Compound, Symmetry, Case, Theory, Remark, Result
magnesium cadmium zinc oxide MgCd2Zn2O5, No. 1, "-3% biaxial strain parallel to (001), zero out-of-plane strain", PBEsol, doubtful: it relaxed to a cell whose proportions differ from the given one's by over 8%, harmonic mean of the directional hole effective masses 0.409 m_e; elastic strain energy 21.79 meV atom⁻¹; ⟨σ_∥⟩ (tension positive) -8.953 GPa
calcium manganese fluoride CaMnF6, No. 149, -, WC, doubtful, harmonic mean of the directional hole effective masses 5.652 m_e
P4SO6, No. 14, at 3 GPa, rVV10, -, harmonic mean of the directional hole effective masses 0.696 m_e
HfSn3S7Se, No. 160, "-2.4% biaxial strain parallel to (0001), zero out-of-plane strain", r²SCAN, -, harmonic mean of the directional hole effective masses 0.796 m_e; elastic strain energy 10.39 meV atom⁻¹; ⟨σ_∥⟩ (tension positive) -2.952 GPa
CdHg3Mg4S2Se6, No. 8, uniaxial [010] strain of -2%, r²SCAN, -, harmonic mean of the directional hole effective masses 0.276 m_e; elastic strain energy 1.590 meV atom⁻¹; uniaxial normal stress (compression negative) -0.925 GPa
YCuSTe, No. 14, +1.5% shear deformation between [010] and [100], PBEsol, -, harmonic mean of the directional hole effective masses 0.421 m_e; elastic strain energy 0.577 meV atom⁻¹; tangential stress 0.594 GPa
InAlS2, I-42d, -, r²SCAN, -, harmonic mean of the directional hole effective masses 0.575 m_e
tin bismuth sulfide SnBi4S7, No. 8, "under uniaxial strain of -4.5% in the [100] direction, other dimensions fixed", WC, -, harmonic mean of the directional hole effective masses 0.361 m_e
AuPF6, No. 216, -, HSE06, doubtful, harmonic mean of the directional hole effective masses 3.380 m_e
Mg4ScAlO7, P63/mmc, -, r²SCAN, -, harmonic mean of the directional hole effective masses 1.367 m_e
BaMg2Si2O7, No. 15, uniaxial [100] strain of -2%, r²SCAN, doubtful, harmonic mean of the directional hole effective masses 5.516 m_e
C4H9Cl2F3O3PTeSb, No. 14, -, rVV10, doubtful: two programs disagree under rVV10, harmonic mean of the directional hole effective masses 3.783 m_e
hafnium tin oxide HfSnO4, No. 115, at 3 GPa, PBEsol, -, harmonic mean of the directional hole effective masses 1.573 m_e
zinc-blende BeSe, F-43m, -, GLLB-SC, -, harmonic mean of the directional hole effective masses 0.386 m_e
Pb2GeCl6, No. 166, -, r2SCAN+rVV10, -, harmonic mean of the directional hole effective masses 1.641 m_e; polycrystalline shear modulus in the Voigt-Reuss-Hill approximation 8.39 GPa; E_VRH 21.88 GPa; Poisson's ratio (Hill) 0.303
BaLiBi, P63/mmc, +1.8% shear strain between [0001] and [1-100], LDA, -, harmonic mean of the directional hole effective masses 0.124 m_e
yttrium indium sulfide Y3InS6, No. 36, -, LAK, doubtful, harmonic mean of the directional hole effective masses 0.725 m_e
potassium gold phosphide KAu2P, No. 122, -, vdW-DF-C09, -, harmonic mean of the directional hole effective masses 0.292 m_e
strontium magnesium oxide SrMg2O3, No. 71, -, mBJ, -, harmonic mean of the directional hole effective masses 1.125 m_e
strontium titanium oxide Sr4Ti3O10, No. 139, at 6 GPa, PBEsol, -, harmonic mean of the directional hole effective masses 1.377 m_e
delafossite YCuO2, No. 166, -, OFR2, doubtful, harmonic mean of the directional hole effective masses 2.515 m_e
KAcFeH6, P3m1, -, r²SCAN, doubtful, harmonic mean of the directional hole effective masses 9.134 m_e
zirconium platinum selenide ZrPt2Se6, No. 12, -, r2SCAN+D3(BJ), -, harmonic mean of the directional hole effective masses 0.646 m_e
HfSeI2, R3m, -, LDA, doubtful: it relaxed to a cell whose proportions differ from the given one's by over 8%, harmonic mean of the directional hole effective masses 1.035 m_e